{"compound": "Si: the Si(001) surface with 1 B, 1 P and 3 H added, and 1 Si removed, structure 751abe", "method": "PBEsol", "energy from the start [eV]": -0.98}